Simulation summary

Calculations on CsCu2BiCl6 (R-3) (-2% uniaxial strain along [0001]) with r2SCAN meta-GGA (remark: without LO-TO splitting) yield a highest zone-center phonon of 273 cm-1. Calculations on rhombohedral F6Li2MoNa (R-3, #148) (-3% [0001] uniaxial strain) with r2SCAN meta-GGA (remark: without LO-TO splitting) yield a highest zone-center phonon of 538 cm-1. Calculations on Pb4Se3Te (Pmmm) with DFT (PBEsol) (remark: without LO-TO splitting) yield a highest zone-center phonon of 130 cm-1. With DFT (PBEsol), we obtain for Sc3Pd2Cu (P4/mmm) (remark: without LO-TO splitting) a highest zone-center phonon of 260 cm-1. With r2SCAN meta-GGA, we obtain for CsRbCu2BrCl3 (Cm) (remark: without LO-TO splitting) a highest zone-center phonon of 237 cm-1. With HSE06 hybrid DFT, we obtain for trigonal Mg2STe (P3m1, #156) (under biaxial strain of +2.25% in the (0001) plane) (remark: without LO-TO splitting) a highest zone-center phonon of 342 cm-1. Calculations on cubic Co2GaGe (Fm-3m, #225) (under biaxial strain of +3% in the (001) plane) with HSE06 hybrid DFT (remark: without LO-TO splitting) yield a highest zone-center phonon of 214 cm-1. Calculations on B19 AuTi (Pmma, #51) (under biaxial strain of +1% in the (001) plane) with PET-OMat-S (machine-learned potential) (remark: without LO-TO splitting) yield a highest zone-center phonon of 193 cm-1.